crystal & symmetry & case & functional & IP [eV] \\
\hline
InAlPSb & R3m & (11-20) surface, 8.5 Å film & PBEsol+D3(BJ) & 5.01 \\